Simulation summary

Pd<sub>2</sub>Al (space group I4/mcm) | r²SCAN | ΔE<sub>f</sub> -0.7 eV atom⁻¹
ordered LiAuSe<sub>0.5</sub>S<sub>0.5</sub> (space group Amm2), 1:1 superlattice | PET-OMAD-S (machine-learned potential) | ΔE<sub>f</sub> -0.6 eV atom⁻¹
Cu<sub>3</sub>Ni<sub>3</sub>Sn<sub>2</sub> (space group P-6m2), 1:1 superlattice | r²SCAN | ΔE<sub>f</sub> -0.1 eV atom⁻¹
CaCoRuSiGe (space group P4mm), 2 + 2 superlattice | SevenNet-l3i5 (machine-learned potential) | ΔE<sub>f</sub> -0.6 eV atom⁻¹
Rb2InGaAs2H2 (space group P3m1), 2 + 2 superlattice | optB88-vdW (remark: doubtful: it includes the strain energy of another functional's geometry) | ΔE<sub>f</sub> -0.5 eV atom⁻¹
Zr<sub>4</sub>Co<sub>4</sub>NiPd (space group Pmmn), 2:2 superlattice | PBEsol | ΔE<sub>f</sub> -0.4 eV atom⁻¹
ZnSiSbAs (space group I2<sub>1</sub>2<sub>1</sub>2<sub>1</sub>), 1:1 superlattice | HSE06 | ΔE<sub>f</sub> -0.1 eV atom⁻¹
Sr2Ag2Pd2ZnGe3 (space group P-4m2), 1 + 1 superlattice | HSE06 | ΔE<sub>f</sub> -0.5 eV atom⁻¹
MoFe<sub>3</sub> (space group Cmcm) | TM (remark: doubtful: it includes the strain energy of another functional's geometry) | ΔE<sub>f</sub> 0.1 eV atom⁻¹
SrPtSi<sub>2</sub>Ge (space group I4mm) | PET-OMAD-S (machine-learned potential) | ΔE<sub>f</sub> -0.7 eV atom⁻¹
Pd2Pb2SeS (space group P21), 4 + 4 superlattice | PBEsol | ΔE<sub>f</sub> -0.4 eV atom⁻¹
Ta2Ti2WRu3 (space group P4/mmm), 4 + 4 superlattice | LDA (remark: doubtful: it includes the strain energy of another functional's geometry) | ΔE<sub>f</sub> -0.4 eV atom⁻¹
MnVRh<sub>2</sub> (space group P4/mmm), 2:2 superlattice | PBEsol (remark: not the ground state) | ΔE<sub>f</sub> -0.2 eV atom⁻¹
PdSeS (space group P2<sub>1</sub>2<sub>1</sub>2<sub>1</sub>) | vdW-DF3-opt2 (remark: doubtful: it includes the strain energy of another functional's geometry) | ΔE<sub>f</sub> -0.3 eV atom⁻¹
SnWO<sub>4</sub> (space group I4<sub>1</sub>md) | PBEsol | ΔE<sub>f</sub> -1.8 eV atom⁻¹ [experiment: SnWO4 (phase not stated): formation enthalpy = -1163 kJ/mol (298 K)]
Ti2TaMoCu2 (space group P21/m), 2 + 2 superlattice | r²SCAN | ΔE<sub>f</sub> -0.1 eV atom⁻¹
TaNbB<sub>3</sub> (space group Amm2), 1:1 superlattice | r²SCAN | ΔE<sub>f</sub> -0.8 eV atom⁻¹
ordered Hf<sub>0.5</sub>Zr<sub>0.5</sub>NiAuSi<sub>2</sub> (space group P-4m2), 1:1 superlattice | PET-OMat-S (machine-learned potential) | ΔE<sub>f</sub> -0.5 eV atom⁻¹
Rb<sub>2</sub>CaMgSb<sub>2</sub> (space group P-4m2) | PBEsol | ΔE<sub>f</sub> -0.7 eV atom⁻¹
MnNiSeS (space group Pmm2), 1:1 superlattice | HSE06 (remark: doubtful: it includes the strain energy of another functional's geometry) | ΔE<sub>f</sub> 0.1 eV atom⁻¹
ordered Hf<sub>2</sub>Zr<sub>0.5</sub>Ti<sub>0.5</sub>N (space group Cmmm), 1:1 superlattice | OFR2 (remark: doubtful: it includes the strain energy of another functional's geometry) | ΔE<sub>f</sub> -1.0 eV atom⁻¹
orthorhombic scandium tantalum iridium antimonide ScTaIr₂Sb₂ (space group No. 31) | r²SCAN | ΔE<sub>f</sub> -0.9 eV atom⁻¹
LaPdGe2Si (space group I4mm) | r²SCAN | ΔE<sub>f</sub> -0.7 eV atom⁻¹
Ta<sub>2</sub>NbMo<sub>3</sub> (space group R-3m) | WC (remark: doubtful: it includes the strain energy of another functional's geometry) | ΔE<sub>f</sub> 0.1 eV atom⁻¹